First-principles data

Task: estimate the PBEsol on HSE06 geometries result for Ta$_{\mathrm{i}}$ in diamond cubic Si (charge +2, spin 3/2, about Td symmetry, nucleus: Si with 4 Si at 2.35 to 2.44 Å and 1 Ta at 2.79 Å, 2.79 Å from the atom with the most spin, mean of 6 alike) (remark: sensitive to the k-mesh; the isotropic part lacks core polarization).
Answer: isotropic ²⁹Si hyperfine coupling a -1.53 MHz and axial ²⁹Si hyperfine coupling b (A∥ = a + 2b) -3.17 MHz